Computed values

Calculations on SrCaMg4Bi4 in P2/m with PBE (remark: doubtful) yield a CBM effective mass of 0.26 m_0.